monoclinic Br1 F2 Ge1 Na1 (P21/m)
functional: HSE06
mean Ge–neighbor distance (4 nearest neighbors): 2.234 angstrom

L10 VIr (P4/mmm), As substituting for V, 1 in 16
functional: PBEsol
near-Fermi-level density of states (DOS, window half-width ≈ 0.4 eV): 0.981 states/eV per atom

monoclinic Ca1 O8 V3 (C2/m), (110) surface plane, film thickness 14.0 Å
functional: vdW-DF2
ionization potential (IP): 5.39 eV

cubic titanium trialuminide, Hf substituting for Ti (Hf_Ti), 1 of 8 replaced
functional: WC
near-Fermi-level density of states (DOS, window half-width ≈ 0.4 eV): 0.544 states/eV per atom

TaMoSi, (010) film, about 12 Å thick ({100} on the underlying tetragonal axes), with Ti for the outermost Ta
functional: HSE06
near-Fermi-level density of states (DOS, window half-width ≈ 0.2 eV): 0.409 states/eV per atom
DOS spin polarization near E_F: 1.62 %
maximum site-projected spin moment: 0.809 μ_B

monoclinic Cd6 Mg1 Te7 (Cm)
functional: HSE06
calculated maximum gap around the Fermi energy: 1.703 eV
calculated energy gap between occupied and unoccupied states: 1.703 eV

VPt3 (Pm-3m), (311) surface, 4.7 Å film
functional: HSE06
remark: doubtful
E_vac − E_F: 5.12 eV

MnPt2Al4 (R-3m), (10-11) surface, 10.8 Å film
functional: PBEsol
mean distance to the closest neighbouring atom: 2.490 angstrom
slab thickness d between the centres of the outermost atoms: 9.786 angstrom
separation of the closest pair of atoms: 2.421 angstrom